Calculated properties

InGaZnO4 (amorphous, low density, 5.53 g/cm³), In atom (neighbours O at 2.08, 2.10 and 2.24 Å; H at 1.68 Å; nearest metal In at 3.37 Å; 1.68 Å from the defect) at an O vacancy with one H 2.4 Å away (charge 0; as H on metal; the missing O was bonded to 2 In and 1 Zn; the metals nearest to the vacant site are In at 1.9 Å, In at 2.3 Å, Zn at 2.4 Å, In at 3.2 Å and Zn at 3.3 Å); HSE06 on r2SCAN geometries (remark: not checked against measurements; a learned potential made the glass; this method's Ga and In couplings were 30 to 70% too small in two measured radicals; the isotropic part lacks core polarization; this form is never the stable one in HSE06); a_iso(¹¹⁵In): -158 MHz; smallest-magnitude principal value of the ¹¹⁵In hyperfine tensor: -147 MHz; intermediate-magnitude principal value of the ¹¹⁵In hyperfine tensor: -162 MHz; largest-magnitude eigenvalue of the In-115 hyperfine matrix: -167 MHz